BiTlSe3 in R3m | r2SCAN+D3(BJ) | volume per atom: 27.8 Å3/atom